According to r2SCAN, MgHfPtZn(110) surface [F$\bar{4}$3m, No. 216] (thickness t = 4.5 Å) has a mean NN distance of 2.660 Å, a slab thickness between the outermost nuclei of 2.698 Å and a minimum nearest-neighbour distance of 2.598 Å.